First-principles data

Sr5Ni2Bi (space group I4/mcm, no. 140) by r²SCAN -> ρ 4.78 g/cm^3, formation energy with respect to competing phases 98 meV atom⁻¹, cohesive energy (E_coh) 2.85 eV atom⁻¹
Li6Hg3In (space group P21/m, no. 11) by r²SCAN -> modulus of rigidity (G) 18 GPa, E-modulus 47 GPa
VCo (space group Fd-3m, no. 227) by r²SCAN -> maximum local moment m_max 1.56 μ_B, spontaneous magnetization 0.86 T, magnitude of the spin polarization at the Fermi level 3 %, lowest energy among non-FM spin configurations, referenced to FM 10 meV per magnetic atom
(021) Sc5Al3 surface (space group C2/m, no. 12) by r²SCAN -> E_surf 1.39 J m⁻²
CaCu3Sn4O12 (space group Im-3, no. 204) by r2SCAN+U -> ΔHf -1.76 eV atom⁻¹
Na2Zn2Se3 (space group C2/c, no. 15) by HSE -> theoretical Eg (direct) 2.55 eV, theoretical band gap with SOC 2.47 eV, ρ 4.14 g/cm^3, formation energy with respect to competing phases 1 meV atom⁻¹
Ga4GeSb2Se (space group I-42m, no. 121), temperature: 300, carriers: holes, doping: 19 by AMSET, without screening, in r2SCAN with spin-orbit coupling -> μp at 300 K from AMSET 360 cm2/V·s, thermoelectric power from AMSET for 10¹⁹ holes/cm³ at 300 K 229 uV/K, maximum p-type power factor at 300 K from AMSET 19.4 μW/(cm K²)
BaMg3GeN4 (space group Cm, no. 8) by r2SCANh -> ion-clamped dielectric constant 5.27, wavenumber of the lowest optical phonon at the Γ point 91 cm⁻¹, wavenumber of the highest vibrational mode at the Brillouin zone center with TO–LO splitting 787 cm⁻¹
CaV3O5 (space group Cmcm) by r²SCAN -> average volume per atom 10.4 Å³ per atom
In2AsS (space group P4/mmm, no. 123) by phonons alone in r2SCAN, at 300 K -> electron mean free path λ at 300 K (r2SCAN, with any SOC correction) 10.5 nm, ρph(300 K) from r2SCAN with any SOC correction 16.94 uOhm cm
ordered Cd0.25Zn0.75Se (space group Pmn21, no. 31) by r2SCAN's bands fitted to HSE06's (with spin-orbit coupling) -> energy gap Eg of the band structure used, at the HSE06+SOC level 1.98 eV
CrSbO4 (space group Cmmm) by r2SCAN+U -> Debye average elastic wave velocity (vm) 4.82 km s⁻¹, maximum sound velocity over all directions 9.28 km s⁻¹, min. single-crystal sound speed (all directions) 2.81 km s⁻¹, longitudinal acoustic impedance of the polycrystalline aggregate 48.2 MRayl, Cahill minimum thermal conductivity κ_min at 300 K 1.43 W/m·K